Computed values

crystal	space group	case	theory	result
(111)-oriented Co4SnS8 surface	#216	outermost layer Co, subsurface 3 S and, on the other side, outermost layer Sn, subsurface 3 S	r²SCAN	surface energy averaged over both terminations 0.70 J/m²; directionally averaged mean tensile surface stress f -1.1 N/m
(101)-oriented Sr2MgPt4Sn3 surface	#115	outermost layer 2 Sr, subsurface PtSn and, on the other side, outermost layer MgPt, subsurface PtSn	r²SCAN	surface energy averaged over both terminations 0.92 J/m²; directionally averaged mean tensile surface stress f 0.5 N/m
(001)-oriented YMg5Rh6 surface	#65	outermost layer 3 Mg, subsurface 3 Rh and, on the other side, outermost layer 3 Rh, subsurface YMg2	r²SCAN	surface energy averaged over both terminations 1.82 J/m²; directionally averaged mean tensile surface stress f 0.4 N/m
(001)-oriented Sc2NiIrAl4 surface	#38	outermost layer Sc, subsurface 2 Al	r²SCAN	surface energy averaged over both terminations 1.48 J/m²; directionally averaged mean tensile surface stress f -0.2 N/m
(001)-oriented CoW2Cl10 surface	#9	outermost layer 5 Cl, subsurface CoW2	r2SCAN+U+rVV10	surface energy averaged over both terminations 0.11 J/m²; cleavage energy Ecl 13.4 meV/Å²; directionally averaged mean tensile surface stress f 0.0 N/m
(101)-oriented LaFe4Al8 surface	#139	outermost layer LaFe2Al2, subsurface Al and, on the other side, outermost layer Al, subsurface Al and Fe2Al2	r²SCAN	surface energy averaged over both terminations 1.68 J/m²; directionally averaged mean tensile surface stress f 1.1 N/m
(110)-oriented YRh3O6 surface	#65	outermost layer O, subsurface 2 Rh and, on the other side, outermost layer 2 O, subsurface YRh	r²SCAN	surface energy averaged over both terminations 1.52 J/m²; directionally averaged mean tensile surface stress f 1.8 N/m
(041)-oriented AuTaTe5 surface	#63	outermost layer Te (out of AuTe2), subsurface Te (out of TaTe), Te, Au, Te, Te, Ta (out of TaTe) and AuTe2 and, on the other side, outermost layer Te (out of TaTe), subsurface Te, Te, Te, Ta (out of TaTe), AuTe (out of AuTe2) and TaTe	r2SCAN+rVV10	surface energy averaged over both terminations 0.25 J/m²; directionally averaged mean tensile surface stress f 0.1 N/m